Computed values

Iridium on the tungsten site in tungstic oxide in P-421m (1 in 8) was studied in r2SCAN meta-GGA, where its cell length a equals 7.565 Å, its c-axis lattice parameter equals 3.870 Å, its mean dopant–neighbour distance over the 6 closest atoms equals 1.904 Å and its relative change in mean atomic volume equals -0.721 %. A (0001) film of InSn3 (about 11 Å thick, with Al for the outermost In) was studied in r2SCAN meta-GGA, where its E_vac − E_F equals 4.23 eV. Gallium on the silicon site in Ca3Pt4Si2 in C2/m (1 in 6) was studied in r2SCAN meta-GGA, where its electronic DOS in a window of about ±0.4 eV centered on the Fermi energy equals 0.452 states/eV per atom. Within PBEsol+DMFT, a neutral antimony-on-calcium antisite (9-fold site) in Ca3Cu2Mn2Sb4 in P-3m1 (33-atom cell) is found to have a maximum PM-phase persistent d-shell moment of 3.809 Bohr magnetons and a maximum instantaneous local moment of a d shell of 3.907 Bohr magnetons. Within r2SCAN meta-GGA, a neutral aluminum vacancy defect in Sc5AlN6 in Pmmm (48-atom cell) is found to have an average nearest-neighbor outward relaxation at the defect site of 0.207 Å and a maximum host-atom displacement Δr_max of 0.273 Å. the bismuth(III) phosphate(100) surface in Cmcm (7.0 Å film) was studied in PBEsol+D3(BJ), where its EA equals 2.21 eV. A sheet of BiSF in P3m1 (2 layers) was studied in HSE12, where its computed minimum direct energy gap equals 2.168 eV. BaZnGe in P63/mmc was studied in DFT (PBEsol), where its formation energy equals -0.49 eV per atom. Within HLE16, the beta-cobalt pyroarsenate(110) surface in C2/m (5.0 Å film) is found to have an EA of 7.75 eV. A neutral niobium-on-molybdenum antisite in Nb3WMo2 in Cmmm (24-atom cell) was studied in r2SCAN+SOC, where its electronic DOS in a window of about ±0.4 eV centered on the Fermi energy equals 0.736 states/eV per atom. the Co2Ni3Cu(0001) surface in P-3m1 (6.1 Å film) was studied in r2SCAN+rVV10 (remark: doubtful: it includes the strain energy of another functional's geometry), where its surface energy per unit area equals 2.19 J/m2. Within PET-OMat-S (machine-learned potential), the WC-type ZrSe(11-20) surface in P-6m2 (15.9 Å film) is found to have a surface energy per unit area of 1.13 J/m2. Within HISS, PtIn5 in C2/m is found to have an electronic DOS in a window of about ±0.4 eV centered on the Fermi energy of 0.178 states/eV per atom. A neutral cesium-on-rubidium antisite (site 1 of 3) in CsRb3Cd2Sn2 in Pm (32-atom cell, from the pure elements) was studied in HSE06 hybrid DFT (remark: doubtful: it includes the strain energy of another functional's geometry), where its formation enthalpy equals 0.02 eV. A neutral scandium vacancy defect (site 1 of 2) in ScAgTe2 in P2/m (32-atom cell, from the pure elements) was studied in HSE06 hybrid DFT (remark: doubtful: it includes the strain energy of another functional's geometry), where its formation enthalpy equals 4.88 eV. A neutral H interstitial in VMo2 in I4/mmm (27-atom cell) was studied in BEEF-vdW, where its electronic DOS in a window of about ±0.4 eV centered on the Fermi energy equals 0.579 states/eV per atom.